First-principles data

According to HSE06 ΔSCF on r²SCAN+rVV10 geometries, a surface Hf atom (bonded to 6 O, and to O of the adsorbate; 1.3 Å below the adsorbate-free surface's top heavy atom) beside intact adsorbed CF3COOH on bare monoclinic HfO2(-111) (coverage 0.76 per nm²) (remark: its lab check passed, but had no case like this; its calibration, in a metal, may not carry over; at best metastable, as a reacted form is lower; a bond of the surface opens; less sure for a transition metal in a compound) has a BE(Hf 4f7/2) relative to E_vac of the surface prior to adsorption (single-line experimental calibration) of 21.71 eV.